Calculated properties

Al4 Nb2 Y1 (#139)
functional: r2SCAN meta-GGA
volume: 18.5 Å³ per atom